Calculated properties

Si3Ge5 [P-43m] | PBE | atomic volume: 22.6 Å3/atom
rhombohedral AgAl(11-20) surface [R-3m, no. 166], 7.4-Å-thick slab | PBE | DOS within ~0.2 eV of E_F: 0.344 states/eV per atom
triclinic Pb3CdSeSTe2 [P1, no. 1] | PBEsol (remark: doubtful) | electron band mass: 0.18 m_e
orthorhombic cadmium stannate(010) surface, 10.1-Å-thick slab | PBE+D3 | ionization energy: 5.89 eV
tetragonal SrHfO3 [I4/mcm], (100) surface, 11.4 Å film | vdW-DF-C09 (remark: doubtful: it includes the strain energy of another functional's geometry) | surface energy σ: 1.60 J/m²
monoclinic SnSi7C8 [Pm, no. 6], neutral vacant silicon site (site 4 of 7), supercell of 32 atoms | PBEsol (remark: doubtful: the moment doesn't fit the electron count, so bands are partly filled on this k-mesh) | total spin moment per cell: 0.986 Bohr magnetons | maximum local spin moment: 0.213 Bohr magnetons
trigonal TiAsCl [P3m1, no. 156] | HSEsol | calculated electronic band gap: 1.12 eV
tetragonal SnSi2Ge3 [I-4m2, no. 119] | SevenNet-0 (machine-learned potential) (remark: without LO-TO splitting) | top zone-centre optical mode: 334 cm-1
orthorhombic Ni2GeSi [Pmc21, no. 26], cobalt replacing silicon, Co doping level: 25% | r2SCAN | DOS within ~0.4 eV of E_F: 0.346 states/eV per atom | spin polarization near the Fermi level: -14.25 % | total spin moment per cell: 2.232 Bohr magnetons | maximum local spin moment: 1.984 Bohr magnetons
rhombohedral Th2Co17 [R-3m, no. 166], neutral vacant cobalt site (site 4 of 4), supercell of 38 atoms | r2SCAN (remark: doubtful: the cells may differ in a second way, such as a distortion that only some of them made, so their differences needn't come from the stated change) | mean outward NN displacement Δr around the defect: -0.020 Å | maximum atomic displacement in the host lattice: 0.275 Å
hexagonal TiGe(0001) surface [P63/mmc, no. 194], 15.2-Å-thick slab | PBE | electronic density of states at the Fermi level N(E_F): 0.467 states/eV per atom
orthorhombic BaSr3S6 [Imm2, no. 44] | HSE06 | calculated electronic band gap: 2.29 eV
hexagonal Sc2SeTe2(11-20) surface [P-6m2, no. 187], 6.5-Å-thick slab | PBE | surface energy σ: 0.56 J/m²
rhombohedral In4P2AsSb [R3m, no. 160], germanium replacing indium (next to 3 P and 1 Sb), site fraction 1/16 | LDA (remark: doubtful) | total spin moment per cell: 0.198 Bohr magnetons | maximum local spin moment: 0.032 Bohr magnetons
trigonal YScInN3 [P3m1, no. 156] | PBEsol | static ε_r: 44.9
monoclinic Ge3Si7 [C2, no. 5] | PBE | lattice parameter a: 12.42 Å | unit-cell parameter b: 5.556 Å | unit cell dimension c: 8.777 Å